| formula | space group | functional | result |
|---|---|---|---|
| K$_{3}$Y$_{3}$PaS$_{8}$ | R$\bar{3}$m | r2SCAN+rVV10 | ΔH$_{f}$ -2.13 eV atom⁻¹ |
| rhombohedral Tl3Ce3US8 | R-3m | r2SCAN+rVV10 | m$_{e}$* (DOS) 6.5 m0; conduction band effective density of states N$_{c}$ at 300 K 4.2e+20 cm^-3; separation between the lowest conduction band and the next one of the same spin 0.19 eV; E$_{CBM}$(opposite spin) − E$_{CBM}$ 0.76 eV; hole DOS effective mass 15 m0; effective density of states in the valence band at 300 K 1.5e+21 cm^-3 |
| ScHf$_{4}$Ti | C2 | r2SCAN | d$_{NN}$(Hf–Ti) 3.06 Å; NN Hf–Hf separation 3.07 Å; d$_{NN}$(Sc–Ti) 3.10 Å |
| Pa$_{3}$IBr$_{7}$ | P3m1 | r2SCAN+rVV10 | d$_{NN}$(Pa–Br) 2.86 Å; d$_{NN}$(Pa–I) 3.15 Å |